DFT results

Cu2FePd3 (P4/mmm)
functional: MS-B86bl
computed energy gap: 0.00 eV

MgZrIrAl (F-43m)
functional: evGW0@r2SCAN
computed energy gap: 1.49 eV

LaRa2SbO6 (R-3), [11-20] axis strained uniaxially by -0.75%
functional: hybrid DFT (HSE06)
computed energy gap: 5.61 eV

CsSiS3 (P-1), [100] axis strained uniaxially by +1.5%
functional: hybrid DFT (HSE06)
computed energy gap: 3.32 eV

Mg4SnGeO8 (F-43m)
functional: DFT-LDA
computed energy gap: 2.63 eV

Al3NPAs (P3m1), (11-20) in-plane biaxial strain of +1%, no out-of-plane cell relaxation
functional: HSE12
computed energy gap: 0.38 eV

Ir5Co (P4/mmm)
functional: optB86b-vdW
computed energy gap: 0.00 eV

Al2B4N5As (R3)
functional: MS2
computed energy gap: 3.63 eV